DFT results

At the DFT (LDA) level, AgSrSi in I-4m2 shows an electronic density of states near the Fermi level (within about 0.2 eV) of 0.610 states/eV per atom. According to r²SCAN+rVV10, V4Pt in C2/m has an electronic density of states near the Fermi level (within about 0.2 eV) of 1.019 states/eV per atom. At the DFT (LDA) level, VZr2C3 in Immm shows an electronic density of states near the Fermi level (within about 0.2 eV) of 0.387 states/eV per atom. At the BEEF-vdW level, LaTi2Ni in P4/mmm shows an electronic density of states near the Fermi level (within about 0.2 eV) of 1.467 states/eV per atom. According to DFT-PBEsol, Sn2AlCuO6 in R3 (under an applied pressure of 16 GPa) has an electronic density of states near the Fermi level (within about 0.2 eV) of 0.625 states/eV per atom. At the HISS level, La2Rh4NiPdB2 in I4/mmm shows an electronic density of states near the Fermi level (within about 0.2 eV) of 0.115 states/eV per atom. According to DFT-PBEsol, Hf2C in P-31m (at the lattice parameters of Ta2C) has an electronic density of states near the Fermi level (within about 0.2 eV) of 0.870 states/eV per atom. At the DFT (LDA) level, VAu in P4/nmm shows an electronic density of states near the Fermi level (within about 0.2 eV) of 1.284 states/eV per atom, a Fermi velocity averaged over the Fermi surface of 2.355 10⁵ m/s and a largest local magnetic moment (spin contribution) of 0.000 μ_B. At the WC level, SbRh3 in Pm-3m shows an electronic density of states near the Fermi level (within about 0.2 eV) of 0.607 states/eV per atom and a Fermi velocity averaged over the Fermi surface of 3.139 10⁵ m/s. According to vdW-DF-C09, Bi2In2AuAg in F222 has an electronic density of states near the Fermi level (within about 0.2 eV) of 0.395 states/eV per atom. According to DFT-PBEsol, Ca2ZnAl3 in R-3m has an electronic density of states near the Fermi level (within about 0.2 eV) of 0.536 states/eV per atom, a direction-averaged Drude plasma frequency of 5.963 eV, an ab-plane unscreened plasma frequency of 6.120 eV, an ω_p ∥ c of 5.635 eV, a ρ_0λ averaged over transport directions of 10.50 10⁻¹⁶ Ω m² and a resistivity–mean free path product in the basal plane of 9.959 10⁻¹⁶ Ω m². According to HSEsol+SOC, CaAg3Si2 in Cmmm has an electronic density of states near the Fermi level (within about 0.2 eV) of 0.246 states/eV per atom. At the r²SCAN+rVV10 level, WTa7 in Cmmm shows an electronic density of states near the Fermi level (within about 0.2 eV) of 1.131 states/eV per atom. According to DFT-r2SCAN, YAu2Si2 in I4/mmm has an electronic density of states near the Fermi level (within about 0.2 eV) of 0.228 states/eV per atom. At the DFT-HSE06 level, Cs2HgCl in Cmcm (remark: doubtful) shows an electronic density of states near the Fermi level (within about 0.2 eV) of 0.440 states/eV per atom. At the DFT-HSE06 level, Sn2ZnLa in P4/nmm shows an electronic density of states near the Fermi level (within about 0.2 eV) of 0.416 states/eV per atom, an isotropic shear modulus μ (Hill approximation) of 37.29 GPa, a Hill-averaged Young's modulus of 92.46 GPa, a c11 of 114.4 GPa, a c12 of 39.84 GPa and a c13 of 39.86 GPa. According to DFT (LDA), Zn2Cu2MgSr in P-3m1 (at the lattice parameters of SrMgAu2Zn2) has an electronic density of states near the Fermi level (within about 0.2 eV) of 0.435 states/eV per atom. According to r²SCAN+rVV10, CdPt3 in Pm-3m has an electronic density of states near the Fermi level (within about 0.2 eV) of 0.882 states/eV per atom and a Fermi velocity averaged over the Fermi surface of 4.512 10⁵ m/s. According to DFT-PBEsol, ScY3Ag2 in P4/mmm has an electronic density of states near the Fermi level (within about 0.2 eV) of 1.003 states/eV per atom, an isotropic shear modulus μ (Hill approximation) of 29.92 GPa, a Hill-averaged Young's modulus of 77.33 GPa, a c11 of 97.44 GPa, a c12 of 44.97 GPa and a c13 of 48.99 GPa. At the AM05 level, CdNi4Yb in F-43m shows an electronic density of states near the Fermi level (within about 0.2 eV) of 2.143 states/eV per atom. At the optB88-vdW level, InSc2Mg in Pmmm shows an electronic density of states near the Fermi level (within about 0.2 eV) of 0.972 states/eV per atom, a direction-averaged Drude plasma frequency of 3.375 eV and a ρ_0λ averaged over transport directions of 15.68 10⁻¹⁶ Ω m². According to DFT (LDA), NiMgSi in P4/nmm has an electronic density of states near the Fermi level (within about 0.2 eV) of 0.490 states/eV per atom. According to DFT-r2SCAN, In2B2AsSb3 in Pmm2 has an electronic density of states near the Fermi level (within about 0.2 eV) of 0.129 states/eV per atom. According to r²SCAN+rVV10+SOC, AlIn4As3Sb2 in R3m has an electronic density of states near the Fermi level (within about 0.2 eV) of 0.018 states/eV per atom.